MACE-MPA-0 (machine-learned potential) predicts that the Va_W^× defect (8-fold site) in tetragonal intermetallic NbW2Mo2 (I4mm) (25-atom simulation cell, with respect to the elemental phases) has a formation energy of 3.57 eV. DFT (PBEsol) gives the (100) surface of RbNaLi2O2 (Pmn21) (5.2 Å film) a surface energy σ of 0.42 J m⁻². DFT (PBEsol) predicts that hcp yttrium has an average DOS within approximately ±0.2 eV of the Fermi level of 1.943 states/eV per atom and an avg. Fermi velocity v_F of 2.651 10⁵ m/s. HSE03 gives the (110) face of cubic TiPdSi (titanium palladium silicide) (F-43m) (film 8.2 angstroms in thickness) (remark: doubtful: the step to a band edge, which was taken from another method's bands, may not hold here) a calculated E_gap of 0.31 eV.